DFT results

O on a fourfold site next to Nb and Si in HfO2 at a relative chemical potential Δμ(O) of −3 eV by hybrid DFT (HSE06) -> trap depth of the first electron 1.82 eV, optical depth of the first trapped electron 2.70 eV, effective U 0.621 eV, E_binding 0.139 eV